According to PBEsol ΔSCF on r²SCAN+rVV10 geometries, a Cl atom (in Cl5W; bonded to W; Cl-W 2.34 Å) of reacted WCl6 (split into Cl5W (on Hf and O) and Cl (on Hf)) on amorphous HfO2 with 6.7 OH per nm² (coverage 0.84 per nm²) (remark: not checked against measurements; one small patch, and a learned potential made the glass; other products may be lower; less sure, as electrons probably drifted into a level that the hole pulls down) has a Cl 2p3/2 core-level shift (CLS) from the line of Cl bound to W in gas-phase WCl₆ of -2.38 eV.